Calculated properties

compound & symmetry & functional & result \\
\hline
ScVP$_2$O$_8$ & C2/m, monoclinic & r²SCAN+U & elastic stiffness constant C$_{44}$ 71.8 GPa; elastic stiffness constant C$_{55}$ 91.2 GPa; elastic stiffness constant C$_{66}$ 53.8 GPa; elastic stiffness constant C$_{15}$ -8.8 GPa; elastic stiffness constant C$_{25}$ -1.2 GPa; elastic stiffness constant C$_{35}$ 0.5 GPa \\
CrW$_3$ & Fm$\bar{3}$m, cubic & DFT (r2SCAN) & elastic stiffness constant C$_{11}$ 535 GPa; elastic stiffness constant C$_{12}$ 175 GPa; elastic stiffness constant C$_{44}$ 132 GPa \\
Ga$_3$PtCa$_2$ & Cm, monoclinic & DFT (r2SCAN) & elastic stiffness constant C$_{11}$ 97.6 GPa; elastic stiffness constant C$_{12}$ 46.0 GPa; elastic stiffness constant C$_{13}$ 44.3 GPa; elastic stiffness constant C$_{22}$ 135 GPa; elastic stiffness constant C$_{23}$ 47.0 GPa; elastic stiffness constant C$_{33}$ 104 GPa \\
BeB$_2$C$_2$ & Pmmn, orthorhombic & DFT (r2SCAN) & elastic stiffness constant C$_{44}$ 68.5 GPa; elastic stiffness constant C$_{55}$ 324 GPa; elastic stiffness constant C$_{66}$ 68.0 GPa \\
Sm3WO6(BO3) & P63 & DFT (r2SCAN) & elastic stiffness constant C$_{11}$ 230 GPa; elastic stiffness constant C$_{12}$ 98.8 GPa; elastic stiffness constant C$_{13}$ 91.4 GPa; elastic stiffness constant C$_{33}$ 229 GPa; elastic stiffness constant C$_{44}$ 58.5 GPa \\
ScUS3 & Cmcm & DFT (r2SCAN) & elastic stiffness constant C$_{44}$ 35.8 GPa; elastic stiffness constant C$_{55}$ 49.3 GPa; elastic stiffness constant C$_{66}$ 61.9 GPa \\
Sr4(BO3)2(O2) & P-1 & DFT (r2SCAN) & elastic stiffness constant C$_{11}$ 74.7 GPa; elastic stiffness constant C$_{12}$ 47.1 GPa; elastic stiffness constant C$_{13}$ 36.3 GPa; elastic stiffness constant C$_{22}$ 138 GPa; elastic stiffness constant C$_{23}$ 57.1 GPa; elastic stiffness constant C$_{33}$ 116 GPa \\
CuCrTiSe4 & Imma & DFT (r2SCAN) & elastic stiffness constant C$_{44}$ 36.6 GPa; elastic stiffness constant C$_{55}$ 34.2 GPa; elastic stiffness constant C$_{66}$ 27.1 GPa \\